[PBE] V4C (space group Pm-3m): density of states within about 0.2 eV of the Fermi level = 1.266 states/eV per atom
[HSE06@PBE] MgZnSi2O6 (space group Pmc21), on the lattice of MgZnGe2O6: calculated smallest direct gap = 4.634 eV